Calculated properties

crystal; space group; system; theory; remark; result
zinc gallium selenide; P-42m, tetragonal; selenium-on-gallium antisite, under the most favorable growth conditions for the defect; r2SCAN with HSE06 band edges; -; formation energy with the Fermi level at midgap 1.73 eV
Ti6C3N2; C2/m, monoclinic; (131) slab, Ti6C3N2-terminated, with Ti6C3N2 beneath; r²SCAN; -; mean in-plane tensile surface stress 3.6 N/m
Rb2NaAl6F21; C2, monoclinic; rubidium-on-sodium antisite; DD-RSH-CAM; By its imaginary polar vibration the perfect crystal would distort at 0 K, and these numbers are for the undistorted form; "(+2/+1) thermodynamic transition level above the valence band edge 3.24 eV; (+2/+1) thermodynamic transition level below the conduction band edge 11.34 eV; (+1/0) thermodynamic transition level above the valence band edge 3.64 eV; (+1/0) thermodynamic transition level below the conduction band edge 10.94 eV"
Rb2(OH)Br; P21/m; S on Br's site; r2SCAN+rVV10 with HSE06 band edges; -; "E_ZPL (electron capture, initial charge 0) 2.66 eV; E_rel (e⁻ capture at q = 0) 0.71 eV; average phonon energy for electron capture in charge state 0 44 meV; classical ΔEb for nonradiative electron capture at charge 0 1.34 eV; emission maximum assuming radiative electron capture by a center of charge 0 1.95 eV; PL band width W(300 K) for electron capture by the 0 state 0.50 eV"